compound  space group  system  functional  result
PH2F3  Cmcm, No. 63  under an applied pressure of 0.5 GPa  HSE06+D3  lattice parameter along the a axis 5.684 angstrom; unit-cell edge length b 7.787 angstrom; c lattice constant 6.097 angstrom; calculated density 2.215 g/cm^3; ⟨dNN⟩ 1.496 angstrom; shortest H–neighbor distance in the first coordination shell 1.380 angstrom
Pd2CuSn4  R-3m, No. 166  under an applied pressure of 1 GPa  r²SCAN  lattice parameter along the a axis 4.287 angstrom; c lattice constant 27.14 angstrom; calculated density 8.664 g/cm^3; ⟨dNN⟩ 2.664 angstrom; shortest Sn–neighbor distance in the first coordination shell 2.679 angstrom; maximum distance from Sn to its first-shell neighbors 3.430 angstrom
RaSrBr4  R-3m  -  r²SCAN  lattice parameter along the a axis 5.434 angstrom; c lattice constant 26.39 angstrom; calculated density 4.675 g/cm^3; ⟨dNN⟩ 3.237 angstrom; mean bond length at the Sr site for 8-fold coordination 3.252 angstrom
ordered In0.75Al0.25As  P3m1, No. 156  -  HSE  lattice parameter along the a axis 4.234 angstrom; c lattice constant 13.93 angstrom; calculated density 5.155 g/cm^3; ⟨dNN⟩ 2.570 angstrom; shortest As–neighbor distance in the first coordination shell 2.466 angstrom; maximum distance from As to its first-shell neighbors 2.656 angstrom